Crystal	Symmetry	Case	Method	Remark	Result
BaPtGa2	R-3m	(11-20) surface, 4.3 Å film	r²SCAN	-	density of states within about 0.2 eV of the Fermi level 0.522 states/eV per atom
niobium rhodium arsenide NbRhAs₂	Pnma, No. 62	(100) slab, 8.5 Å film	mBEEF	-	density of states within about 0.2 eV of the Fermi level 0.605 states/eV per atom
HfB2	-	(10-11) film, about 15 Å thick, with V for the outermost Hf	GGA-PBEsol	-	density of states within about 0.2 eV of the Fermi level 0.212 states/eV per atom
PtPdTeSe₃	Pc, No. 7	(010) slab, 18.0 Å film	HSE	-	density of states within about 0.2 eV of the Fermi level 0.241 states/eV per atom
Hf5NbFe4	P4/mmm	(101) surface, 6.1 Å film	r²SCAN	doubtful	density of states within about 0.2 eV of the Fermi level 0.973 states/eV per atom
molybdenum cobalt germanide MoCoGe	-	(001) film, about 14 Å thick (on the ordered crystal's own axes), with Zr for the outermost Mo	r²SCAN	doubtful: the cells may be in different spin or electronic states, so their differences needn't come from the stated change	density of states within about 0.2 eV of the Fermi level 0.663 states/eV per atom
Au₂AgSn₄ intermetallic	R3̄m, No. 166	(101̄1) slab, 3.9 Å film	r²SCAN	-	density of states within about 0.2 eV of the Fermi level 0.509 states/eV per atom
FeZn₂ intermetallic	Cmcm, No. 63	(001) slab, 8.4 Å film	GGA-PBEsol	-	density of states within about 0.2 eV of the Fermi level 0.655 states/eV per atom; spin polarisation near the Fermi level -37.75 %; largest spin moment on one atom 2.456 μB
barium rhodium germanide BaRhGe₃	I4mm, No. 107	(100) slab, 11.3 Å film	mBEEF	-	density of states within about 0.2 eV of the Fermi level 0.488 states/eV per atom
GaSnBi intermetallic	-	(110) film, about 12 Å thick, with In for the outermost Ga	GGA-PBEsol	-	density of states within about 0.2 eV of the Fermi level 0.486 states/eV per atom
CoNiAs	P-62m	-	HSE	-	density of states within about 0.2 eV of the Fermi level 0.299 states/eV per atom
PdAu₂Zn₆ intermetallic	C2/m, No. 12	(100) slab, 8.3 Å film	r²SCAN	doubtful	density of states within about 0.2 eV of the Fermi level 0.346 states/eV per atom
Hf₃C₂N	P3̄m1, No. 164	(101̄0) slab, 11.2 Å film	LDA	-	density of states within about 0.2 eV of the Fermi level 0.381 states/eV per atom
rhodium silicide Rh₂Si	Pnma, No. 62	(100) slab, 8.0 Å film	GGA-PBEsol	-	density of states within about 0.2 eV of the Fermi level 0.735 states/eV per atom
TaNbW2	P4/mmm	(110) surface, 9.1 Å film	GGA-PBEsol	-	density of states within about 0.2 eV of the Fermi level 0.839 states/eV per atom
Mn₂Co₃Al intermetallic	Cmmm, No. 65	-	optB88-vdW	-	density of states within about 0.2 eV of the Fermi level 0.425 states/eV per atom; spin polarisation near the Fermi level 90.42 %; largest spin moment on one atom 2.694 μB
LaScZn₂ intermetallic	P4/mmm, No. 123	(110) slab, 9.7 Å film	AM05	doubtful	density of states within about 0.2 eV of the Fermi level 1.130 states/eV per atom
magnesium lanthanum germanide Mg₃La₄Ge	P4/mmm, No. 123	-	HSE12s	-	density of states within about 0.2 eV of the Fermi level 0.798 states/eV per atom
vanadium telluride VTe₄	P4/nbm, No. 125	sheet, 2 layers	r²SCAN+D3(BJ)	-	density of states within about 0.2 eV of the Fermi level 0.157 states/eV per atom; spin polarisation near the Fermi level 33.15 %; largest spin moment on one atom 1.800 μB
WCo₅Pt₆ intermetallic	Cmmm, No. 65	(010) slab, 11.3 Å film	GGA-PBEsol	-	density of states within about 0.2 eV of the Fermi level 1.201 states/eV per atom; spin polarisation near the Fermi level -61.62 %; largest spin moment on one atom 1.884 μB
ZrNb3CN3	P3m1	(11-20) surface, 4.6 Å film	r²SCAN+SOC	-	density of states within about 0.2 eV of the Fermi level 0.576 states/eV per atom
ordered ScP₀.₅As₀.₅	R3̄m, No. 166	(112̄0) slab, 5.6 Å film	SCAN+rVV10	-	density of states within about 0.2 eV of the Fermi level 0.357 states/eV per atom
α-ZrSi	-	-	SG4	-	density of states within about 0.2 eV of the Fermi level 0.266 states/eV per atom
HfTiPdCu intermetallic	P4mm, No. 99	(110) slab, 4.5 Å film	MGGAC	-	density of states within about 0.2 eV of the Fermi level 0.761 states/eV per atom